DFT results

Q: What does r²SCAN+rVV10 give for C$_{2}$H$_{10}$Ce$_{2}$F$_{10}$N$_{2}$ (C2/c, monoclinic)?
A: The average partial charge on nitrogen by Bader partitioning is -1.16 e, the average partial charge on hydrogen by Bader partitioning is 0.35 e, the average partial charge on cerium by Bader partitioning is 2.69 e, the average partial charge on carbon by Bader partitioning is 0.30 e and the average partial charge on fluorine by Bader partitioning is -0.71 e.

Q: What does r²SCAN+rVV10 give for Eu$_{2}$SeAt$_{2}$ (R$\bar{3}$m, rhombohedral)?
A: The hole effective mass m$_{h}$* in the (001) plane is 3.7 m0 and the m$_{h}$* (∥ c) is 24 m0.